Computed values

[PBEsol] HfTaNbC3 [I4mm]: resistivity times mean free path, ρλ (in the basal plane) = 9.589 10⁻¹⁶ Ω m², resistivity times mean free path, ρλ (along c) = 8.610 10⁻¹⁶ Ω m², Poisson's ratio (Hill average) = 0.211, longitudinal speed of sound in a polycrystal = 7.063 km/s, transverse speed of sound in a polycrystal = 4.276 km/s, elastic Debye temperature = 626.2 K
[r²SCAN] Ti2GaN [R3m], lattice fixed to that of Ti2AlN: resistivity times mean free path, ρλ (in the basal plane) = 14.10 10⁻¹⁶ Ω m², resistivity times mean free path, ρλ (along c) = 22.39 10⁻¹⁶ Ω m²
[r2SCAN+rVV10] TaPd [P4/mmm]: resistivity times mean free path, ρλ (in the basal plane) = 7.175 10⁻¹⁶ Ω m², resistivity times mean free path, ρλ (along c) = 7.596 10⁻¹⁶ Ω m²
[r2SCAN+rVV10] fluorite-type CoSi2, +1% biaxial strain parallel to (111): resistivity times mean free path, ρλ (in the basal plane) = 9.402 10⁻¹⁶ Ω m², resistivity times mean free path, ρλ (along c) = 9.318 10⁻¹⁶ Ω m², energy relative to the unstrained cell = 2.957 meV/atom, mean in-plane stress, positive in tension = 3.745 GPa
[PBEsol] Sc2AgGa [P4/mmm]: resistivity times mean free path, ρλ (in the basal plane) = 11.30 10⁻¹⁶ Ω m², resistivity times mean free path, ρλ (along c) = 11.83 10⁻¹⁶ Ω m², Poisson's ratio (Hill average) = 0.314, longitudinal speed of sound in a polycrystal = 4.907 km/s, transverse speed of sound in a polycrystal = 2.557 km/s, elastic Debye temperature = 319.9 K
[r²SCAN] TiGaAl [P-6m2]: resistivity times mean free path, ρλ (in the basal plane) = 16.65 10⁻¹⁶ Ω m², resistivity times mean free path, ρλ (along c) = 7.412 10⁻¹⁶ Ω m²
[PBEsol] SrPdGa [P-6m2]: resistivity times mean free path, ρλ (in the basal plane) = 9.867 10⁻¹⁶ Ω m², resistivity times mean free path, ρλ (along c) = 16.50 10⁻¹⁶ Ω m², Poisson's ratio (Hill average) = 0.363, longitudinal speed of sound in a polycrystal = 3.606 km/s, transverse speed of sound in a polycrystal = 1.673 km/s, elastic Debye temperature = 195.4 K
[PBEsol] CoIrGe2Si2 [R-3m]: resistivity times mean free path, ρλ (in the basal plane) = 10.61 10⁻¹⁶ Ω m², resistivity times mean free path, ρλ (along c) = 19.88 10⁻¹⁶ Ω m², Poisson's ratio (Hill average) = 0.399, longitudinal speed of sound in a polycrystal = 5.030 km/s, transverse speed of sound in a polycrystal = 2.065 km/s, elastic Debye temperature = 283.3 K
[SG4] BaMgAg [P-6m2]: resistivity times mean free path, ρλ (in the basal plane) = 14.88 10⁻¹⁶ Ω m², resistivity times mean free path, ρλ (along c) = 23.88 10⁻¹⁶ Ω m²
[r²SCAN] Pt2CuAl [P4/mmm]: resistivity times mean free path, ρλ (in the basal plane) = 23.77 10⁻¹⁶ Ω m², resistivity times mean free path, ρλ (along c) = 15.37 10⁻¹⁶ Ω m²
[r²SCAN] PdCuSb2 [P-3m1], lattice fixed to that of PdAuSb2: resistivity times mean free path, ρλ (in the basal plane) = 11.37 10⁻¹⁶ Ω m², resistivity times mean free path, ρλ (along c) = 16.48 10⁻¹⁶ Ω m²
[r²SCAN] PtPd3 [P-6m2], lattice fixed to that of PtAu3: resistivity times mean free path, ρλ (in the basal plane) = 4.408 10⁻¹⁶ Ω m², resistivity times mean free path, ρλ (along c) = 9.719 10⁻¹⁶ Ω m²
[r²SCAN] SrPtCu [P-6m2], lattice fixed to that of SrPtZn: resistivity times mean free path, ρλ (in the basal plane) = 13.60 10⁻¹⁶ Ω m², resistivity times mean free path, ρλ (along c) = 42.28 10⁻¹⁶ Ω m²
[r²SCAN] Ag, uniaxial [111] strain of +1.6%, laterally clamped: resistivity times mean free path, ρλ (in the basal plane) = 8.543 10⁻¹⁶ Ω m², resistivity times mean free path, ρλ (along c) = 8.681 10⁻¹⁶ Ω m², energy relative to the unstrained cell = 2.002 meV/atom, uniaxial stress, positive in tension = 2.469 GPa
[OFR2] MoP [P-6m2]: resistivity times mean free path, ρλ (in the basal plane) = 13.04 10⁻¹⁶ Ω m², resistivity times mean free path, ρλ (along c) = 9.054 10⁻¹⁶ Ω m²
[PBEsol] RuIr2 [P-3m1]: resistivity times mean free path, ρλ (in the basal plane) = 3.721 10⁻¹⁶ Ω m², resistivity times mean free path, ρλ (along c) = 4.894 10⁻¹⁶ Ω m²
[PBEsol] AgZr3 [P-6m2]: resistivity times mean free path, ρλ (in the basal plane) = 11.43 10⁻¹⁶ Ω m², resistivity times mean free path, ρλ (along c) = 10.15 10⁻¹⁶ Ω m²
[PBEsol] Mg2ZrLi [P4/mmm], lattice fixed to that of Mg2ZrCu: resistivity times mean free path, ρλ (in the basal plane) = 8.144 10⁻¹⁶ Ω m², resistivity times mean free path, ρλ (along c) = 17.54 10⁻¹⁶ Ω m²
[r²SCAN] RuB [I41md]: resistivity times mean free path, ρλ (in the basal plane) = 9.754 10⁻¹⁶ Ω m², resistivity times mean free path, ρλ (along c) = 10.18 10⁻¹⁶ Ω m²
[PBEsol] YCu2P2 [P-3m1]: resistivity times mean free path, ρλ (in the basal plane) = 12.34 10⁻¹⁶ Ω m², resistivity times mean free path, ρλ (along c) = 11.69 10⁻¹⁶ Ω m², Poisson's ratio (Hill average) = 0.324, longitudinal speed of sound in a polycrystal = 5.633 km/s, transverse speed of sound in a polycrystal = 2.877 km/s, elastic Debye temperature = 378.2 K
[PBEsol] Ta2RhCo [P4/mmm]: resistivity times mean free path, ρλ (in the basal plane) = 6.444 10⁻¹⁶ Ω m², resistivity times mean free path, ρλ (along c) = 8.262 10⁻¹⁶ Ω m², Poisson's ratio (Hill average) = 0.356, longitudinal speed of sound in a polycrystal = 4.905 km/s, transverse speed of sound in a polycrystal = 2.322 km/s, elastic Debye temperature = 318.8 K
[r²SCAN] Zr2AgIn [P4/mmm]: resistivity times mean free path, ρλ (in the basal plane) = 10.38 10⁻¹⁶ Ω m², resistivity times mean free path, ρλ (along c) = 24.57 10⁻¹⁶ Ω m²
[r²SCAN] InSc2Hf [P4/mmm]: resistivity times mean free path, ρλ (in the basal plane) = 10.57 10⁻¹⁶ Ω m², resistivity times mean free path, ρλ (along c) = 25.43 10⁻¹⁶ Ω m²
[PBEsol] Zr2CAs [R3m], lattice fixed to that of Ti2CAs: resistivity times mean free path, ρλ (in the basal plane) = 12.05 10⁻¹⁶ Ω m², resistivity times mean free path, ρλ (along c) = 7.310 10⁻¹⁶ Ω m²